Computed values

Task: estimate the r2SCAN result for Ba2YO3F (P4/nmm).
Answer: electron band mass 0.76 mₑ

Task: estimate the r2SCAN+rVV10 result for Be2 Br8 Pt1 (C2/m).
Answer: electron band mass 16.00 mₑ

Task: estimate the r2SCAN result for Ge1 O8 Si3 (P3221).
Answer: electron band mass 0.56 mₑ

Task: estimate the r2SCAN+rVV10 result for Br4 Cl3 Se1 Y3 (P3m1).
Answer: electron band mass 1.30 mₑ

Task: estimate the r2SCAN result for monoclinic NbO(PO4).
Answer: electron band mass 1.20 mₑ

Q: What does r2SCAN give for Al7 Ga1 La8 O24 (Pm-3m)?
A: The electron band mass is 0.60 mₑ.

Task: estimate the r2SCAN+rVV10 result for Fr3AuCl2 (Immm).
Answer: electron band mass 0.68 mₑ

Task: estimate the r2SCAN result for Al1 F5 Tl2 (Cmcm).
Answer: electron band mass 0.75 mₑ

Task: estimate the r2SCAN result for GeO2 (I-42d).
Answer: electron band mass 0.50 mₑ

Q: What does r2SCAN+rVV10 give for C14H11DyN2O11 (P-1)?
A: The electron band mass is 5.70 mₑ.

Q: What does r2SCAN give for BaSnO2 (P21/c)?
A: The electron band mass is 0.70 mₑ.

Task: estimate the r2SCAN+rVV10 result for Ac2 Pm1 Se6 Tl3 (C2/m).
Answer: electron band mass 0.83 mₑ